DFT results

formula; space group; system; functional; lowest zone-center optical phonon frequency (negative if imaginary) [cm⁻¹]
TaRh2 intermetallic; No. 63; -1.2% equibiaxial strain in (010); r2SCAN; 91.80